r2SCAN gives a H interstitial (Hᵢ) in InMg₅Sb₄ in P-3m1, trigonal (remark: in a cell of 30 atoms) a binding energy of one added H atom of -0.67 eV and a volume that one added H atom takes up of 12.3 Å³.
r2SCAN+U gives BiFeO₄ in P2/c, monoclinic an energy of formation of -1.3 eV per atom.
r2SCAN+U+rVV10 predicts that the (001) surface of TiVO4(OH) in Pnma has a surface energy of 0.7 J/m².
r2SCAN gives Be₃Cu (211) in P-4m2, tetragonal a surface energy of 2.3 J/m².